First-principles data

Within DFT (r2SCAN), orthorhombic Rh₅ThP₂ (#71) is found to have a theoretical bandgap energy of 0.00 eV.
orthorhombic InBa₃N (#38) was studied in DFT (r2SCAN), where its magnetization M equals 0.00 μB per atom.
Within Boltzmann equation in r2SCAN, with Ca's mass set to 138.9, monazite-type CaSeO₄ (temperature: 300, mass of: Ca, mass: 138.9) is found to have a κl,avg (300 K, BTE, r2SCAN, mass of one element modified) of 1.33 W/m·K, a largest principal value of the r2SCAN BTE lattice thermal conductivity tensor at 300 K with the mass of one element artificially altered of 1.41 W/m·K, a smallest principal component of the lattice thermal conductivity tensor at 300 K from the Boltzmann transport equation with r²SCAN and a modified mass for one element of 1.27 W/m·K, a r2SCAN-BTE phonon thermal conductivity anisotropy factor (highest/lowest direction) at 300 K after changing the atomic mass of one element of 1.11, a κ_lat (avg., isotopically pure, 300 K, r2SCAN-BTE, mass of one element modified) of 1.34 W/m·K and a mean relative phonon linewidth at 300 K (BTE, r2SCAN, one element's mass changed) of 3.68 %.
Within DFT (r2SCAN), tetragonal Ga₂TeSe₂(110) surface (#109) is found to have a γ_surf of 0.40 J m-2.
rhombohedral GaY₂Te (#166) was studied in hybrid DFT (HSE06), where its atomic volume equals 27.4 Å3/atom.
Within Boltzmann equation in the hybrid HSE06, hexagonal Cd₄CaO₅ (#187) is found to have a κL,max/κL,min at 300 K (HSE06, BTE) of 1.53, a phonon thermal conductivity κph in the direction where it is lowest, from the Boltzmann equation with HSE06 at 300 K of 9.24 W/m·K, a HSE06-BTE average phonon linewidth normalized by frequency at 300 K of 3.38 % and a κl,avg (HSE06, T = 300 K) of 10.9 W/m·K.
Within DFT (r2SCAN), pyrite-type MgTe₂ is found to have a conduction-band effective mass of 0.64 m_0.
Within ensemble Monte Carlo (on r2SCAN's valleys corrected by HSE06), MgCdZn2S4 (I-42m) is found to have a mean electron velocity over the first 50 nm of travel (E = 100 kV/cm) of 1.84 10⁷ cm/s and a drift velocity of electrons in an electric field of 100 kV/cm of 1.88 10⁷ cm/s.
Within r2SCAN+rVV10, Be2TeSe (P-4m2) is found to have an atomic volume of 19.7 Å3/atom.
Within r2SCAN+DMFT at 600 K with a fixed double counting, orthorhombic Al₆Fe₆Tb (#71) is found to have a relative change in resistivity for a tenfold reduction in the assumed scattering rate of 7 %, a thermoelectric power factor S²σ of the paramagnetic phase at 600 K from DMFT of 0.0 μW/(cm K²) and an electronic thermal conductivity κe in the paramagnetic state at 600 K from DMFT of 10.5 W/m·K.
Within DFT (r2SCAN), tetragonal CoFe₈ (#139) is found to have a maximum local moment m_max of 2.87 Bohr magnetons, a saturation magnetisation μ_0M_s of 2.56 T, a Fermi-level spin polarization magnitude of 66 % and an energy change from FM to the most stable non-FM ordering of 215 meV per magnetic atom.
Within DFT (PBEsol), B1 ScS is found to have a shear modulus of 59 GPa and a Young's modulus (Y) of 151 GPa.